Simulation summary

At the HISS level, a Si dangling bond (backed by two Si and one Ge, a model of the Pb1 centre) with P in place of the Si near the interface of SiO2 on Si0.75Ge0.25(001) strained to Si (1.0 Å into the Si0.75Ge0.25 from interface 1) (remark: one site in one model; not checked against measurements) shows a passivation reaction energy (negative if exothermic) exchanging atoms with black P and Si (Fermi level at mid-gap of Si0.75Ge0.25) of -1.55 eV.